## In5GaN6 [P31m], +3% uniaxial strain along [1-100]
PET-OMAD-S (machine-learned potential) results
volume per atom: 14.9 Å³/atom

## I<sub>2</sub>O<sub>5</sub> [P2<sub>1</sub>/c], +1.5% isotropic strain within the (010) plane
DFT (PBEsol) results
theoretical band gap E<sub>g</sub>: 2.65 eV